Simulation summary

compound, case, functional, remark, vdW gap d_vdW between layers 1 and 2 from the bottom (atomic plane to atomic plane) [Å], vdW gap d_vdW between layers 2 and 3 from the bottom (atomic plane to atomic plane) [Å], vdW gap d_vdW between layers 3 and 4 from the bottom (atomic plane to atomic plane) [Å], vdW gap d_vdW between layers 4 and 5 from the bottom (atomic plane to atomic plane) [Å]
5-layer stack of WSe2 in AbA CaC BcB CaC AbA stacking, "stacking sequence read from the bottom up, capital letters denote anions", rev-vdW-DF2, not checked against measurements, 3.185, 3.186, 3.186, 3.185
a 5-layer stack of WS2 in AbA CaC AbA BaB AbA stacking, "sites lettered from the bottom, anions in capitals", LDA, not checked against measurements, 2.938, 2.942, 2.952, 2.949